{"compound": "ZrSnS3Te", "space_group": "P3m1", "method": "r2SCAN", "density of states within about 0.2 eV of the Fermi level [states/eV per atom]": 0.135}
{"compound": "tetragonal Bi3 Pd1 Zr2", "space_group": "P-4m2, No. 115", "method": "HISS", "calculated band gap [eV]": 0.00}
{"compound": "rhombohedral La1 P1 Se1 Sr1", "space_group": "R3m, No. 160", "system": "under biaxial strain of -0.8% in the (0001) plane", "method": "vdW-DF2", "calculated band gap [eV]": 1.18}
{"compound": "Cd7S2Se3Te2", "space_group": "R3m", "method": "r2SCAN", "mean electron mass [electron masses]": 0.10}